DFT results

Q: What does r2SCAN+rVV10//rev-vdW-DF2 give for Ir(CH2CHCH2)2* + H* → Ir(CH2CHCH2)* + CH3CHCH2* on Ir(100) (remark: the same calculation in rev-vdW-DF2 missed its lab check; only an estimate, as no saddle converged)?
A: The activation barrier with respect to the separately adsorbed reactants is 1.38 eV.

Q: What does rev-vdW-DF2 give for the ZrCl2* + H* → ZrCl* + HCl* step on Al-terminated ZrAl3(110) with the D0₂₃ structure (remark: this method missed its lab check; a lower minimum lies just before the saddle)?
A: The activation barrier with respect to the separately adsorbed reactants is 1.96 eV.

Q: What does optB88-vdW//rev-vdW-DF2 give for the reaction Ni(acac)2* + H* → Ni(acac)* + Hacac* on Al/Ni-terminated NiAl(110) precovered with 11.0 H per nm² (1.64 nm² cell, Hacac: acetylacetone (enol), acac: acetylacetonate) (remark: the same calculation in rev-vdW-DF2 missed its lab check on clean surfaces' barriers; a lower path, on which other bonds change too, may exist; only an estimate, as no saddle converged)?
A: The activation barrier with respect to the separately adsorbed reactants is 1.02 eV.

Task: estimate the r2SCAN+rVV10//rev-vdW-DF2 result for the reaction Ru(C2H5)Cp(CO)2* + O* → Ru(C2H5)(CO)2* + cyclo[CH(O)CHCHCHCH]* on Ru(10-11) (remark: the same calculation in rev-vdW-DF2 missed its lab check; the saddle is only one stage's, and another may be higher; the barrier may be far too high, as the path may not begin at the reactant's lowest pose; DFT didn't follow the whole path).
Answer: activation barrier with respect to the separately adsorbed reactants 1.43 eV